Calculated properties

When Hf2RuB2 (P4/mbm) is calculated with r2SCAN meta-GGA, the R at λ = 450 nm is 49 %, the R at λ = 550 nm is 54 %, the R at λ = 633 nm is 55 % and the R at λ = 650 nm is 55 %.